Calculated properties

We ran PBE on Ca2PbO4 in Pbam and found that its energy of formation is -2.13 eV/atom.

When ZnNi(CN)2 in R3m is calculated with r2SCAN, the energy of formation is 0.29 eV/atom.

We ran r²SCAN+U on MgV3O4 in C2/m, #12 and found that its energy of formation is -2.35 eV/atom.

We ran r²SCAN+rVV10 on Fr2PaOF5 in I4mm, #107 and found that its energy of formation is -3.54 eV/atom.